DFT results

single Cu adatom at an A-type step on Cu(111) with Ru in every other edge site / transition-state theory on r2SCAN+rVV10 with PBEsol's prefactor (remark: this method missed its lab check on barriers; the added element's arrangement is assumed; the prefactor is assumed, and may be tenfold off; only a scale, as the barrier is under 3 kT) / frequency per pathway of exchange descent at the step edge at 25 °C: 1.6e+11 s⁻¹ / frequency per pathway of exchange descent at the step edge at 100 °C: 2.7e+11 s⁻¹ / frequency per pathway of exchange descent at the step edge at 250 °C: 4.7e+11 s⁻¹ / frequency per pathway of exchange descent at the step edge at 400 °C: 6.5e+11 s⁻¹